First-principles data

crystal, space group, system, theory, result
ordered CdTe₀.₇₅Se₀.₂₅, Pmm2, -, HSEsol, magnetic moment per atom 0.00 μB/atom
CuZn₂GaTe₄, I4̄2m, -, "HSE06, with r²SCAN's spin-orbit correction", calculated bandgap of the photodiode absorber 1.50 eV
Mg2TeS, R3m, -, DD-RSH-CAM with spin-orbit coupling, calculated E_g 2.76 eV
HfTa₃Ga₂, P6̄m2, -, r2SCAN, heat of formation -0.26 eV per atom
Mg2In2Se4S, P-3m1, -, HSEsol, calculated smallest valence-to-conduction band separation at the same k-point 1.64 eV; mass per unit volume 4.68 g/cm^3; energy above the convex hull of competing phases 36 meV/atom
Ti4GeSi3, P21/m, -, r2SCAN, r2SCAN full-QHA average linear CTE at 300 K 8.9 ppm/°C; r²SCAN coefficient of thermal expansion along the direction of lowest expansion at 300 K 7.1 ppm/°C; largest principal thermal expansion coefficient at 300 K calculated with r2SCAN 10.3 ppm/°C
AgZnGaTe3, C2221, (031) surface, r²SCAN+rVV10, surface energy 0.45 J/m²
epsilon-Hf₃N₂, -, -, r2SCAN, TD-DFT optical penetration depth δ_p at λ = 30.4 nm 5.8 nm; TD-DFT optical penetration depth δ_p at λ = 58.4 nm 9.8 nm; R(30.4 nm) from TDDFT 4.39 %; R(58.4 nm) from TDDFT 12.5 %
Ti₄TaN₄, I4/m, -, r2SCAN, average volume per atom 10.6 Å³/atom
Ta₆Mo₅Ir, Immm, -, r2SCAN, heat of formation -0.34 eV per atom
ilmenite-type MgSnO3, R-3, -, r2SCAN, average volume per atom 11.3 Å³/atom
LiTiO2, I41/amd, (001) surface, r2SCAN, surface energy 0.99 J/m²